DFT results

* orthorhombic SrCoOS (Pmmm), pressure: 4 GPa: DFT (PBE) lattice constant a 3.896 Å, b-axis lattice constant 4.028 Å, lattice parameter c 4.438 Å, theoretical density 4.639 g cm⁻³, average nearest-neighbour interatomic distance 2.229 Å, minimum first-shell distance around S 2.219 Å
* SnSi5Ge6 (C2): DFT (PBEsol) lattice constant a 12.58 Å, b-axis lattice constant 5.624 Å, lattice parameter c 7.971 Å, theoretical density 4.314 g cm⁻³, average nearest-neighbour interatomic distance 2.412 Å, β (conventional cell) 108.4 deg
* monoclinic Ag₂SnV₃O₈ (Cc): PBE+U lattice constant a 6.151 Å, b-axis lattice constant 11.03 Å, lattice parameter c 10.23 Å, β (conventional cell) 92.20 deg
* monoclinic ordered W₀.₅Mo₀.₅Te₂ (Cm), pressure: 2 GPa: PBE+D3(BJ) lattice constant a 13.57 Å, b-axis lattice constant 3.479 Å, lattice parameter c 6.027 Å, theoretical density 9.325 g cm⁻³, average nearest-neighbour interatomic distance 2.707 Å, minimum first-shell distance around Te 2.705 Å